ordered Sn₀.₅Si₀.₅O₂ (No. 3) | optB88-vdW (remark: doubtful: it includes the strain energy of another functional's geometry) | ΔE_f -2.00 eV/atom
ordered NaTa₀.₅Nb₀.₅O₃ (No. 99) | vdW-DF2 (remark: doubtful: it includes the strain energy of another functional's geometry) | ΔE_f -2.92 eV/atom
MoN (P63/mmc) | r2SCAN | ΔE_f -0.50 eV/atom [observed: MoN (phase not stated): formation enthalpy -17 kcal/mol]
Li₂Ga₂TaVS₈ (No. 12) | PBEsol | ΔE_f -0.92 eV/atom
PbZrBr6 (P312), sheet, 1 layer | rev-vdW-DF2 | ΔE_f -1.42 eV/atom
monoclinic NaN₃ | MACE-MPA-0 (machine-learned potential) (remark: doubtful) | ΔE_f -0.21 eV/atom [observed: NaN3 (R-3m): formation enthalpy 21.25 kJ/mol (298 K)]
Li4In3GaSe8 (R3m) | MACE-MPA-0+D3(BJ) (machine-learned potential) | ΔE_f -0.83 eV/atom
Sb6SSe4Te4 (Cm) | r2SCAN+D3(BJ)+SOC (remark: doubtful: it includes the strain energy of another functional's geometry) | ΔE_f -0.21 eV/atom
Li₂SiGeO₅ (No. 9) | SevenNet-0+D3(BJ) (machine-learned potential) | ΔE_f -2.32 eV/atom
ordered Rb₀.₅K₀.₅Cu₃S₂ (No. 8) | PET-MAD-S 1.6 (machine-learned potential) | ΔE_f -0.60 eV/atom
AgAlSb₄O₁₂ (No. 10) | PBEsol | ΔE_f -1.48 eV/atom
NaCl-type SnSe | SevenNet-l3i5 (machine-learned potential) | ΔE_f -0.43 eV/atom [observed: SnSe (Pnma): formation enthalpy -88.7 kJ/mol (298.15 K)]